Simulation summary

| Compound | System | Functional | Remark | Core-level Ru 3d5/2 binding energy (from the Fermi level, calibrated to one measured line) [eV] | Core-level Ru 3d5/2 binding-energy shift (relative to the substrate's own line) [eV] |
|---|---|---|---|---|---|
| O-precovered Ru(0001) (0.25 ML, hcp sites, 2×2) | surface Ru atom (bonded to O and 9 Ru, and to Se of the adsorbate; 1.1 Å below the adsorbate-free surface's top heavy atom; one of 2 alike) beside reacted H2Se (split into HSe (on Ru) and H (on Ru)), coverage 0.99 per nm² | RPBE ΔSCF on r2SCAN+rVV10 geometries | its lab check passed, but had no case like this; other products may be lower | 280.01 | 0.02 |